Computed values

Compound & Symmetry & System & Method & Result \\
\hline
(11$\bar{2}$0) YScAsTe surface & R3m & 6.0 Å film & optPBE-vdW & N(E) within ~0.2 eV of E$_{F}$ 0.653 states/eV per atom \\
Co$_{3}$Ni & Pm$\bar{3}$m & - & LDA & N(E) within ~0.2 eV of E$_{F}$ 1.122 states/eV per atom; spin polarisation of the electronic states near the Fermi level -69.58 %; maximum spin magnetic moment on a single atom 1.587 μB \\